Formula  Symmetry  Case  Method  Remark  Result
VRh  P4/mmm  (110) surface, 9.5 Å film  r2SCAN+rVV10  -  mean density of states in a window of roughly ±0.2 eV centred on E_F 1.056 states/eV per atom
In₆AsSb₅  P1̄  Si_Sb defect (site 3 of 3), substitution level 1/10  LDA  doubtful: it includes the strain energy of another functional's geometry  substitutional energy 0.88 eV
IrCo₂Ga(110) surface  F4̄3m  d_slab = 4.1 Å  r²SCAN  -  mean density of states in a window of roughly ±0.2 eV centred on E_F 0.592 states/eV per atom; maximum spin magnetic moment on a single atom 2.165 μB
Ca₂Pd₆Sb₃(101̄0) surface  P6̄2m  d_slab = 13.2 Å  v2-sregTM  -  work function φ 3.96 eV
MgCd4O5  -  (001) film, about 9 Å thick, with Hg for the outermost Cd  GGA-PBEsol  -  mean density of states in a window of roughly ±0.2 eV centred on E_F 0.243 states/eV per atom
La₆In₂Al  P6̄2m  -  r²SCAN  -  mean density of states in a window of roughly ±0.2 eV centred on E_F 1.234 states/eV per atom
NbMo₂Se₆  Cm  2D sheet, 2L  rev-vdW-DF2  -  mean density of states in a window of roughly ±0.2 eV centred on E_F 0.485 states/eV per atom
Ni5Si  C2/m  -  r²SCAN  -  mean density of states in a window of roughly ±0.4 eV centred on E_F 0.925 states/eV per atom; spin polarisation near the Fermi level -44.58 %; maximum spin magnetic moment on a single atom 0.420 μB